MnHg2Cl6 [No. 12] by HSE06 -> sizes of the largest moments within atomic spheres (Mn) 4.52 μB
TbTl2KCl6 [No. 14] by r²SCAN+rVV10 -> electrons per atom (filled shells, Cl 3p) 5.5, band centre from the valence band top (filled shells, Cl 3p) -1.59 eV
ZnBaF4 [No. 62] by r2SCAN -> elastic constant (C11) 87.2 GPa, elastic constant (C12) 62.3 GPa, elastic constant (C13) 33.5 GPa, elastic constant (C22) 135 GPa, elastic constant (C23) 41.7 GPa, elastic constant (C33) 70.4 GPa
Zr7In3N2 [Cmmm] by r2SCAN -> nearest neighbours (Zr–N) 2.21 Å, nearest neighbours (Zr–In) 3.13 Å
C18H20CuN2O10S2 [No. 2] by r²SCAN+rVV10 -> quadrupole coupling size (Cu) 16.7 MHz, highest NQR line (Cu) 9.35 MHz, field gradient Vzz (S) -20.6 ×10²¹ V/m², field gradient's asymmetry (S) 0.43, quadrupole coupling size (S) 34.6 MHz, highest NQR line (S) 17.8 MHz
Mn3Ag4Te8 [No. 166] by r²SCAN+rVV10 -> states at the Fermi level 0.52 per eV per atom
ZrSc2As2 [No. 127] by r2SCAN -> permittivity at 633 nm (ε1) 6.6, permittivity at 633 nm (ε2) 16
NiTbGe2 [No. 63] by r2SCAN -> energy of formation -0.77 eV per atom